1. YAl4 (Imma): r2SCAN formation energy -0.36 eV atom⁻¹